Computed values

low-density amorphous structure of InGaZnO₄ at 5.53 grams per cubic centimetre, Ga atom (bonded to 4 O; 3.81 Å from the defect) at interstitial H (charge +1; as a hydroxyl; nearest metals Zn at 2.5 Å, Ga at 2.5 Å, Zn at 2.5 Å, Ga at 2.7 Å and Zn at 3.0 Å) by LAK on r2SCAN geometries (remark: such values missed their lab check; a learned potential made the glass) -> quadrupole coupling C_Q of ⁷¹Ga -11.8 MHz
α-cristobalite SiO2(101) with 4.9 single silanols per nm², O atom (in CH4GaO; bonded to H and Ga; accepting an H bond from O) of the adsorbed product of the step O-GaMe2* + H2O → O-GaMe(OH)* + CH4 (earlier: GaMe3 binds at O-H and loses Me as CH4), coverage 0.61 per nm² by HSE06 ΔSCF on r2SCAN+rVV10 geometries (remark: its lab check passed, but had no case like this; the product may have lower forms) -> core-level O 1s binding energy (from the vacuum level of the adsorbate-free surface, calibrated to one measured line) 537.67 eV, core-level O 1s binding-energy shift (relative to the substrate's own line) -0.28 eV